DFT results

At the DFT (PBE) level, MnFeGa2F10 in C2/m (+1.5% biaxial strain in the (001) plane) shows a net magnetization of 0.64 Bohr magnetons per atom. At the DFT (PBEsol) level, Hg2Re2O7 in Fd-3m shows a net magnetization of 0.09 Bohr magnetons per atom. At the LDA (VWN) level, cubic Ni4N (-1% biaxial strain in the (110) plane) shows a net magnetization of 0.23 Bohr magnetons per atom. At the DFT (LDA) level, Ni (spins ferromagnetic) shows a net magnetization of 0.62 Bohr magnetons per atom. Experimentally, Ni (Fm-3m) has a saturation moment per atom of 0.604 μB (extrapolated to 0 K).